DFT results

Q: What does r2SCAN ΔSCF on r2SCAN+rVV10 geometries give for an S atom (bonded to 3 O and C) of intact adsorbed MeSO3H on hydroxylated monoclinic ZrO2(-111), with 4.5 bridging OH per nm² (coverage 0.75 per nm²) (remark: not checked against measurements; at best metastable, as a reacted form is lower; a bond of the surface opens)?
A: The S 2p3/2 core-level shift relative to S bonded to 3 O and C in gas-phase MeSO3H is -1.30 eV, the initial-state part of the S 2p3/2 shift (relative to S bonded to 3 O and C in gaseous MeSO3H) is -0.01 eV and the final-state (screening) part of the S 2p3/2 shift (relative to S bonded to 3 O and C in gaseous MeSO3H) is -1.29 eV.

Task: estimate the HSE06 ΔSCF on r2SCAN+rVV10 geometries result for an S atom (in F3S; bonded to 3 F, and to O of the surface) of reacted SF4 (split into F3S (on Hf and O) and F (on Hf)) on pristine monoclinic HfO2(-111) (surface coverage 0.76 nm⁻²) (remark: not checked against measurements; other products may be lower; less sure, as electrons probably drifted into a level that the hole pulls down).
Answer: S 2p3/2 XPS peak shift in binding energy, referenced to S with 4 bonded F neighbours in SF4 vapour -2.65 eV

Q: What does r2SCAN ΔSCF on r2SCAN+rVV10 geometries give for an S atom (bonded to 2 C, and to Ta of the surface) of intact adsorbed thiophene on clean cubic TaN(100) in a distorted geometry (surface coverage 0.65 nm⁻²) (remark: not checked against measurements; the thin slab distorts; the surface is metastable, as it has a lower form; the slab is probably too thin, so it may be 0.4 eV off)?
A: The core-level S 2p3/2 binding-energy shift (relative to S bonded to 2 C in gaseous thiophene, after adding the adsorbate-free surface's work function) is -3.16 eV, the initial-state part of the S 2p3/2 shift (relative to S bonded to 2 C in gaseous thiophene, after adding the adsorbate-free surface's work function) is -0.27 eV and the final-state (screening) part of the S 2p3/2 shift (relative to S bonded to 2 C in gaseous thiophene, after adding the adsorbate-free surface's work function) is -2.89 eV.

Task: estimate the RPBE ΔSCF on r2SCAN+rVV10 geometries result for an S atom (bonded to H and C, and to 2 Cu of the surface) of intact adsorbed EtSH on bare Cu(100) (coverage 0.99 per nm²) (remark: not checked against measurements).
Answer: core-level S 2p3/2 binding-energy shift (relative to S bonded to H and C in gaseous EtSH, after adding the adsorbate-free surface's work function) -0.81 eV

Task: estimate the RPBE ΔSCF on r2SCAN+rVV10 geometries result for an S atom (bonded to 2 Si and Ti of the surface) of reacted SOCl2 (split into S (on Si and Ti), O (on Si and Ti) and 2 × Cl (on Ti)) on bare C54-TiSi2(001) (coverage 0.64 per nm²) (remark: not checked against measurements; the thin slab distorts; the surface is metastable, as it has a lower form; other products may be lower).
Answer: work-function-corrected S 2p3/2 binding-energy shift (φ of the adsorbate-free surface added) relative to S coordinated by O and 2 Cl in the free SOCl2 molecule -8.27 eV

Q: What does PBEsol ΔSCF on r2SCAN+rVV10 geometries give for an S atom (bonded to H and C, and to Ga of the surface; donating an H bond to O) of intact adsorbed EtSH on bare β-Ga2O3(010) (coverage 0.73 per nm²) (remark: not checked against measurements; the surface is metastable, as it has a lower form; at best metastable, as a reacted form is lower)?
A: The S 2p3/2 core-level shift relative to S bonded to H and C in gas-phase ethanethiol is 0.41 eV.